* IrCuAl2 (P4/mmm, no. 123): DFT (PBEsol) computed energy band gap 0.00 eV
* palladium ditelluride, (10-10) film, approximately 10 Å thick, with S on the outermost Te sites: DFT (r2SCAN) E_vac − EF 5.55 eV
* Li2RhPtGa4 (R-3m), Sn substituting for Ga (14-fold site), under +2% of biaxial strain in the (0001) plane ({111} on the underlying cubic axes), 1 in 16: DFT (r2SCAN) substitutional energy 0.32 eV
* TiWN2 (Cm, no. 8), neutral W on the Ti site (site 2 of 2), vs. pure elements, 24 atoms/cell: MS2 (remark: doubtful: it includes the strain energy of another functional's geometry) formation enthalpy 2.68 eV
* (11-20) YTeCl surface (P63mc, no. 186), 6.4 Å thick layer: DFT (r2SCAN) CBM depth below vacuum 3.28 eV
* orthorhombic tridymite (silica) (C2221, no. 20), (110) surface, 4.4 Å thick layer: DFT (PBEsol) CBM depth below vacuum 3.05 eV [expt.: SiO2 (amorphous): electron affinity = 0.9 eV (298 K)]
* ordered SnS1.5Se0.5 (C2/m, no. 12), sheet, 2-layer-thick film: PBE0 VBM depth below vacuum 7.08 eV
* ordered Hf0.125Ti0.875Si (Pm, no. 6), vanadium at the Ti position (site 7 of 7), 1-in-14 replacement: DFT (r2SCAN) cell length a 5.012 Å, b-axis length 3.646 Å, lattice parameter c 13.06 Å, average nearest-neighbor distance at the 7-coordinate dopant site 2.591 Å, ΔV/V (per-atom volumes) -0.779 %
* Na2CdSnTe4 (I-42m, no. 121): HSE06@PBE computed Eg^dir 1.049 eV
* boron nitride (Fmm2, no. 42), neutral H interstitial defect, periodic cell with 24 atoms: DFT-LDA (remark: doubtful: the moment doesn't fit the electron count, so bands are partly filled on this k-mesh) net spin magnetic moment per cell 0.531 μ_B, maximum atom-resolved spin moment 0.018 μ_B
* B1 hafnium nitride: DFT (PBE) average DOS within approximately ±0.4 eV of the Fermi level 0.298 states/eV per atom
* In2Ga2As3Sb (P1, no. 1), neutral vacancy on the As sublattice (site 3 of 3), periodic cell with 32 atoms: DFT (PBE) mean radial displacement of the defect's first coordination shell (positive outward) -0.186 Å, largest displacement of a host atom 1.138 Å
* Fe2Ni3 (Immm): DFT (PBE) cell length a 2.519 Å, b-axis length 3.531 Å, lattice parameter c 12.70 Å, ρ 8.462 g/cm³, average nearest-neighbor distance ⟨dNN⟩ 2.498 Å, separation of the closest pair of atoms 2.493 Å
* scheelite zirconium germanate: HSE06@PBE computed energy band gap 5.70 eV
* InGaO3 (P1, no. 1), Hg at the Ga position (4-fold site), 1-in-6 replacement: DFT (PBE) cell length a 3.278 Å, b-axis length 6.578 Å, lattice parameter c 6.417 Å, average nearest-neighbor distance at the 4-coordinate dopant site 2.220 Å, ΔV/V (per-atom volumes) 2.500 %
* (11-20) Nb2CN surface (P3m1, no. 156), 6.5 Å thick layer: DFT (PBEsol) average nearest-neighbor distance ⟨dNN⟩ 1.978 Å, film thickness (nucleus to nucleus) 4.946 Å, separation of the closest pair of atoms 1.942 Å
* Cd3SeS2 (Imm2), (100) surface, 10.4 Å film: DFT (PBEsol) CBM depth below vacuum 4.41 eV
* Cs2AgBiI5Br (I4mm): DFT (PBEsol) bulk elastic modulus 23 GPa
* Na3AlP2 (C2/c), neutral Na interstitial, 24-atom cell: DFT (PBEsol) largest displacement of a host atom 0.698 Å
* GeSiO4 (P-421m), Sb substituting for Ge, 1 in 4: DFT (PBE) (remark: doubtful: it includes the strain energy of another functional's geometry) substitutional energy 3.65 eV
* (100) IrCoGeSi surface (P21, no. 4), 4.7 Å thick layer: MACE-MPA-0 (machine-learned potential) surface energy 1.20 J m-2
* Hf2ZrS6, sheet: HSEsol computed widest gap in the density of states around EF 2.054 eV, computed HOMO-LUMO energy gap ΔEHL 2.054 eV
* WSeTe (P63mc, no. 186), sheet, 4-layer-thick film: rev-vdW-DF2 (remark: doubtful) E_vac − EF 5.52 eV
* Mo3S4Se2, neutral vacancy on the Mo sublattice (next to 3 S and 3 Se) in a sheet, periodic cell with 27 atoms: DFT-LDA computed widest gap in the density of states around EF 0.790 eV, computed HOMO-LUMO energy gap ΔEHL 0.056 eV
* Tl2O, N substituting for O in a sheet, 1 in 12: DFT-LDA CBM depth below vacuum 4.57 eV
* (11-20) In2CS surface (R3m, no. 160), 11.5 Å thick layer: DFT (PBE) surface energy 0.72 J m-2
* Ga2Al2AsSb3 (Pm): DFT (PBEsol) Hill-averaged shear modulus GH 31.66 GPa, VRH-averaged elastic modulus E 80.11 GPa, Poisson's ratio (Voigt–Reuss–Hill average) 0.265, empirically predicted hardness HV 4.780 GPa
* germanium telluride, (11-20) film, approximately 13 Å thick, with Pb on the outermost Ge sites: hybrid DFT (HSE06) CBM depth below vacuum 3.58 eV
* (11-20) In3NPSb surface (P3m1, no. 156), 8.1 Å thick layer: DFT (r2SCAN) VBM depth below vacuum 4.75 eV
* (100) Hf2CSi surface (Pmn21, no. 31), 6.4 Å thick layer: r2SCAN+rVV10+SOC E_vac − EF 4.19 eV
* Zr2NiAs2 (P63/mmc, no. 194), Sc at the Zr position, Sc doping level: 8.33%: DFT (PBEsol) cell length a 3.911 Å, lattice parameter c 12.92 Å, average nearest-neighbor distance at the 9-coordinate dopant site 2.803 Å, ΔV/V (per-atom volumes) 0.039 %
* ordered InSe0.5S0.5 (P3m1, no. 156), sheet, 4-layer-thick film: PBE+D3(BJ) (remark: doubtful) CBM depth below vacuum 5.19 eV